First-principles data

compound, system, theory, remark, activation barrier relative to the adsorbed reactant [eV]
RhCl(CO)2(ads) → Rh(CO)2(ads) + Cl(ads) on Rh(211) at a H precoverage of 11.2 nm⁻², 1.07 nm² cell, RPBE//rev-vdW-DF2, "the barrier may be too high, as the path starts above the reactants' lowest state", 0.34